According to DD-PBE0 on HSE06 geometries, a Ga–N defect pair (Ga_Zr–N_O) in monoclinic ZrO2 (charge +3, spin 1/2, on the O site with 3 Zr at a mean 2.09 Å, about C1 symmetry, nucleus: Zr with 6 O at 2.00 to 2.29 Å and 1 N at 2.79 Å, 2.79 Å from the atom with the most spin) (remark: the isotropic part is numerically unsure by about 3 MHz; the isotropic part lacks core polarization) has an isotropic component of the ⁹¹Zr hyperfine tensor of 6.70 MHz.
According to HSE06, Hf-site La in hafnium zirconium oxide (HfZrO4) (No. 7) (polar orthorhombic phase, Hf and Zr in alternate (001) planes, charge +2, spin 3/2, about C1 symmetry, nucleus: Zr with 7 O at 2.03 to 2.28 Å, 8.26 Å from the atom with the most spin) (remark: a lower, rearranged state exists; the defect's images may have set the spin's place; the isotropic part is numerically unsure by about 3 MHz; the isotropic part lacks core polarization) has an isotropic component of the ⁹¹Zr hyperfine tensor of -4.83 MHz.